Calculated properties

Hg2CdTeSe2 in Cmc21 was studied in r2SCAN+rVV10, where its Vzz(Cd) equals -2.92 ×10²¹ V/m², its (Vxx − Vyy)/Vzz at the Cd site equals 0.62, its Vzz(Te) equals -9.69 ×10²¹ V/m², its (Vxx − Vyy)/Vzz at the Te site equals 0.71, its Vzz(Se) equals -5.44 ×10²¹ V/m² and its (Vxx − Vyy)/Vzz at the Se site equals 0.56.